Computed values

[r²SCAN] CoFe6Si (P4/mmm, No. 123): elongation of the equilibrium crystal shape = 1, equilibrium crystal shape (ECS) flatness = 1.02, average surface energy of the equilibrium crystal shape = 2.441 J/m², formation energy of a 5-nanometer particle = 0.065 eV per atom, degree of sphericity of the equilibrium crystal habit = 0.97
[r2SCAN+rVV10] Hf3Sc5N8 (R-3m, No. 166): elongation of the equilibrium crystal shape = 1, equilibrium crystal shape (ECS) flatness = 1, percentage of total facet area from the dominant form in the equilibrium morphology = 100 %, average surface energy of the equilibrium crystal shape = 1.827 J/m², formation energy of a 5-nanometer particle = -2.042 eV per atom, degree of sphericity of the equilibrium crystal habit = 0.81
[r²SCAN] 1:2 ordered perovskite barium zinc tantalate: elongation of the equilibrium crystal shape = 1, equilibrium crystal shape (ECS) flatness = 1.14, percentage of total facet area from the dominant form in the equilibrium morphology = 38 %, average surface energy of the equilibrium crystal shape = 1.06 J/m², formation energy of a 5-nanometer particle = -2.994 eV per atom, degree of sphericity of the equilibrium crystal habit = 0.96
[r²SCAN] Ni5Mn (Cmmm, No. 65): elongation of the equilibrium crystal shape = 1.016, equilibrium crystal shape (ECS) flatness = 1.01, average surface energy of the equilibrium crystal shape = 2.28 J/m², formation energy of a 5-nanometer particle = 0.072 eV per atom, degree of sphericity of the equilibrium crystal habit = 0.94